Tetrakis(dimethylamido)hafnium adsorbed on a full inhibitor layer of butanoic acid (bound by nPrCOOH + OH* → C4H7O2* + H2O; 5.0 per nm²) on a-HfO2 with a surface OH coverage of 6.7 per nm² (lateral cell area 1.19 nm², under 10 Pa of gas) was studied in transition-state theory on HSE06-D3(BJ)//r2SCAN+rVV10 (remark: not checked against measurements; one patch of a glass that a learned potential made; with estimated vibrations), where its log₁₀ of the equilibrium fractional surface coverage of the undissociated molecule at 250 °C, reactions excluded equals -9.2.
Within transition-state theory on HSE06-D3(BJ)//r2SCAN+rVV10, the reaction Co(C5H5)* + H2 → CoH* + CpH on amorphous SiO2 with 4.1 OH per nm² after the reaction O-H* + CoCp2 → O-Co(C5H5)* + CpH (lateral cell area 1.45 nm², under 10 Pa of gas) (remark: not checked against measurements; a spin crossing wasn't calculated; one patch of a glass that a learned potential made; the precursor's own reaction is doubtful; the product can fall back, so it assumes a further step that takes 1 s; the slab has a lower form) is found to have a log10 of the net rate per site in s⁻¹ at 150 °C, ignoring competing reactions of -15.2, a log10 of the net rate per site in s⁻¹ at 250 °C, ignoring competing reactions of -10.9, a log10 of the net rate per site in s⁻¹ at 350 °C, ignoring competing reactions of -8.0 and a log10 of the net rate per site in s⁻¹ at 450 °C, ignoring competing reactions of -6.1.
Within RPBE//r2SCAN+rVV10, the reaction CH3S* + H2 → MeSH + H* at a full inhibitor layer of methanethiol (bound by MeSH → CH3S* + ½ H2; 6.2 per nm²) on pristine TiN(100) (lateral cell area: 1.78 nm²) (remark: r2SCAN+rVV10 missed its lab check on layers' densities and losses) is found to have a transition-state energy relative to the adsorbed state of 0.88 eV, an E_TS relative to the separated reactants of 1.14 eV, a reaction energy with the products still adsorbed, referenced to the separated reactants of 0.85 eV, an energy of the separated products relative to the separated reactants of 0.64 eV and a reaction energy for desorption of the gaseous product of -0.21 eV.